DFT results

Compound  System  Functional  Remark  Specific resistance added to the clean boundary's [fΩ m²]  Specific resistance [fΩ m²]  Mean electron reflection probability [%]  Landauer conductance per area [×10¹⁵ S/m²]
O-decorated (101̄1)[12̄10] symmetric tilt grain boundary in hcp Ru  interstitial, 1.52 solute atoms per nm²  LAK + Landauer transport  the same calculation in r2SCAN missed its lab check on pure metals' clean boundaries; may not be converged  0.146  0.434  41.4  0.9543
Al at the Σ13 (431)[-111] symmetric tilt grain boundary in fcc Cu  substituting for Cu, 3.07 solute atoms per nm²  PBEsol + Landauer transport  the same calculation in r2SCAN missed its lab check on pure metals' clean boundaries; may not be converged  0.034  0.175  16.8  0.9633